When a tetragonal HfRh5Y4(1 1 0) slab (space group P4/mmm, No. 123) (7.0-Å-thick slab) is calculated with r2SCAN+D3(BJ), the work function Φ is 3.70 eV.